Calculations on oxygen vacancy in TaN(001)/amorphous HfO2/TaN(001) capacitor stack with 4.8 nm⁻² of additional oxygen (2.0 Å from the outermost electrode layer at interface 1, site with 2 Hf + 1 Ta nearest neighbours, areal density 8.0×10¹³ cm⁻²) with LAK (remark: one site in one model; includes another atom's leaving its site; only metastable here) yield a defect-induced gain in Bader electrons of the electrode of 1.19.
Calculations on the O vacancy in TiN(001)/a-ZrO2/TiN(001) (2.0 Å from the outermost electrode layer at interface 1, site with 1 Ti + 3 Zr nearest neighbours, areal density 8.6×10¹³ cm⁻²) with PBEsol (remark: one site in one model) yield a defect-induced gain in Bader electrons of the electrode of 0.75.